DFT results

At the WC level, In3PAs2 (Immm) shows an average DOS within approximately ±0.2 eV of the Fermi level of 0.558 states/eV per atom.

According to rev-vdW-DF2, Cu3 Ru2 Y1 (P6/mmm) has an average DOS within approximately ±0.2 eV of the Fermi level of 0.874 states/eV per atom.

At the revTPSS level, Bi2 Hg1 Sn1 (Fm$\bar{3}$m) (remark: doubtful) shows an average DOS within approximately ±0.2 eV of the Fermi level of 0.654 states/eV per atom and a mean carrier speed at the Fermi energy of 8.267 10⁵ m/s.

At the r²SCAN level, Sr2RuAgZn6 (C2/m) shows an average DOS within approximately ±0.2 eV of the Fermi level of 0.403 states/eV per atom.

According to HSE06, Ca1 O5 Rh1 Sr2 (Immm) (remark: doubtful: the k-mesh, or the interpolation on it, may be too coarse) has an average DOS within approximately ±0.2 eV of the Fermi level of 0.087 states/eV per atom.

At the HSE12s level, Co3 Ge3 Ni1 Si1 (R3) shows an average DOS within approximately ±0.2 eV of the Fermi level of 0.263 states/eV per atom.

According to PBEsol, B2 Co2 Y1 (I4/mmm) has an average DOS within approximately ±0.2 eV of the Fermi level of 0.330 states/eV per atom.

At the HSE06 level, Au1 Ba4 Pt2 Zn1 (P$\bar{6}$m2) (+2.4% (11$\bar{2}$0) biaxial strain) shows an average DOS within approximately ±0.2 eV of the Fermi level of 0.566 states/eV per atom.